Calculated properties

Q: What does transition-state theory on rev-vdW-DF2//r2SCAN+rVV10 give for the reaction O-H* + AlMe2(OiPr) → O-AlMe2* + iPrOH (AlMe2(OiPr) = isopropoxodimethylaluminium) on amorphous SiO2 with 4.1 OH/nm² (1.45 nm² supercell, gas pressure 10 Pa) (remark: this method missed its lab check on sticking probabilities; an upper limit; no saddle was found; one patch of a glass that a learned potential made; the slab has a lower form)?
A: The log10 of the site-normalized net reaction rate in s⁻¹ at 150 °C, with competing channels neglected is 4.4, the log10 of the site-normalized net reaction rate in s⁻¹ at 250 °C, with competing channels neglected is 4.3, the log10 of the site-normalized net reaction rate in s⁻¹ at 350 °C, with competing channels neglected is 4.3 and the log10 of the site-normalized net reaction rate in s⁻¹ at 450 °C, with competing channels neglected is 4.3.

Task: estimate the transition-state theory on HSE06-D3(BJ)//r2SCAN+rVV10 result for the reaction N-H* + HfCp(NMe2)3 → N-Hf(C5H5)(NMe2)2* + HNMe2 (HfCp(NMe2)3 = (cyclopentadienyl)tris(dimethylamido)hafnium) at a full inhibitor layer of butylamine (bound by BuNH2 → C4H11N*; 1.7 per nm²), less one molecule per cell, on NH2/NH-terminated amorphous Si3N4 (4.3 NH2/nm², 4.3 NH/nm²) (1.16 nm² supercell, gas pressure 10 Pa) (remark: not checked against measurements; a spectator ligand has slipped on or left its metal; its edge-sharing tetrahedra may be unusually reactive; one patch of a glass that a learned potential made; the slab has a lower form; with estimated vibrations).
Answer: log10 of the site-normalized net reaction rate in s⁻¹ at 150 °C, with competing channels neglected -1.7, log10 of the site-normalized net reaction rate in s⁻¹ at 250 °C, with competing channels neglected -2.3 and log10 of the site-normalized net reaction rate in s⁻¹ at 350 °C, with competing channels neglected -2.7